DFT results

[DFT (LDA)] orthorhombic Y2CoGa8 (Cmmm, No. 65): lattice parameter a = 5.825 Å, cell length b = 5.840 Å, lattice parameter c = 10.85 Å
[DFT-PBE] NaLaZr2O6 (I-42m): lattice parameter a = 5.736 Å, lattice parameter c = 8.388 Å, density ρ = 5.299 g cm⁻³, mean nearest-neighbour distance = 2.195 Å, average distance from Zr to its 6 nearest neighbors = 2.102 Å